Computed values

Formula & Case & Method & Remark & Result \\
\hline
H/3C-SiC(001)-2×1 & reaction NH3(g) + H* → NH2* + H2(g) (exchange with a surface group; the two bonds swap partners) at a surface Si atom, 1.52 nm² surface cell & ωB97M-V//r2SCAN+rVV10 & not checked against measurements & surface reaction barrier from the adsorbed reactant, E_act 1.74 eV; ΔE‡ measured from the infinitely separated reactants 1.47 eV; barrier for the back reaction of the adsorbed products 1.85 eV; overall kinetic barrier for reaction and desorption (largest cumulative climb between any state and a later one) 1.74 eV \\
low-cristobalite SiO₂(101) carrying 4.9 single silanol (≡Si–OH) sites per nm² & etch step (*O)SiF3 + HF(g) + MeOH(g) → *OH + CH3OH(g) + SiF4(g) (HF breaking the last Si-O back bond, with MeOH as the proton's relay; once the site has reacted with 2 HF), 1.63 nm² surface cell & HSE06-D3(BJ)//r2SCAN+rVV10 & r2SCAN+rVV10 missed its lab check on barriers; the saddle may be that of another motion & E(TS) − E(adsorbed reactants) 0.64 eV; transition-state energy minus the sum of the isolated reactant energies -0.55 eV; transition-state energy relative to the adsorbed products 0.56 eV; overall barrier height (greatest energy of any state above any preceding one, desorption steps included) 1.17 eV \\
Ge(001)-2x1:H & reaction H* + H* → H2(g) (recombinative desorption) at neighbouring atoms of two dimers in one row (Ge-H and Sn-H), 2.56 nm² surface cell & r2SCAN+rVV10 & this method missed its lab check on barriers & activation energy E_a 1.33 eV; barrier for the back reaction of the adsorbed products 0.18 eV \\
otherwise clean AlSb(110) & reaction CH3* + H* → CH4(g) (recombinative desorption) at two top atoms that face each other across a trough (Al-CH3 and Sb-H), 1.61 nm² cell & r2SCAN+rVV10 & this method missed its lab check on barriers & activation energy E_a 1.02 eV; barrier for the back reaction of the adsorbed products 1.70 eV \\